DFT results

Li4AlTaO6 (Amm2, no. 38), (010) slab, film 5.2 angstroms in thickness; DFT (LDA) (remark: doubtful: it includes the strain energy of another functional's geometry); surface energy 0.8 J/m²
rock-salt lanthanum phosphide, (001) slab, film 12.1 angstroms in thickness; DFT (PBE); work function 3.7 eV
magnesium silicon nitride (P3m1, no. 156), (11-20) slab, film 9.3 angstroms in thickness; PBE0@PBE; ionization potential 6.0 eV
Ca2AsH (P4/mmm, no. 123), substitutional P impurity at the As site, 1 in every 8 substituted; HSEsol; theoretical gap between filled and empty levels 0.108 eV
PtNiGeSi (Pmn21, no. 31); DFT (PBEsol); volume 14 Å³ per atom
TaVC2 (P4/mmm, no. 123), neutral vanadium vacancy, supercell of 32 atoms; DFT (r2SCAN); mean outward shift of the defect site's first shell of neighbours 0.055 Å; largest shift of a host atom 0.140 Å
InGa2AlP4 (Amm2, no. 38), neutral P antisite on the In site, relative to the pure elements, supercell of 32 atoms; DFT (PBEsol); defect formation energy 2.1 eV
Ge5SiN8 (I-4), C substituting for N (next to 3 Ge), 1 in 16; HSE06@PBE; theoretical gap between filled and empty levels 2.277 eV; net spin moment of the cell 1 μB; largest spin moment on one atom 0.237 μB
Zn4S2SeTe (Pmm2, no. 25), substitutional Cl impurity at the S site (site 1 of 2), biaxial ε∥ = -3% on (010) ≡ {100}_tet, 25% Cl; DFT (PBEsol); lattice constant a 3.861 Å; lattice constant b 4.251 Å; lattice constant c 10.79 Å; mean distance from the doped site to its 4 nearest neighbours 2.566 Å; change in volume per atom 4.200 %
BiGaO3 (R3c, no. 161), (11-20) slab, film 11.0 angstroms in thickness; PBEsol+D3 (remark: doubtful: it includes the strain energy of another functional's geometry); surface energy 1.5 J/m²
BaSrTiPbO6 (Pmm2); revPBE (remark: doubtful: it includes the strain energy of another functional's geometry); energy of mixing from Ba2TiPbO6 and Sr2TiPbO6 in the P4mm structure 3.679 meV/atom
ScBiO2Se (Cmcm, no. 63); MACE-MPA-0 (machine-learned potential); highest zone-centre vibration of the computed cell 582.3 cm⁻¹